Q: What does PET-OMAD-S (machine-learned potential) give for pyrite-type NiAs₂?
A: The bulk modulus is 122 GPa.

Q: What does MACE-MPA-0 (machine-learned potential) give for Fe3Co2Ni (space group P-3m1)?
A: The bulk modulus is 191 GPa.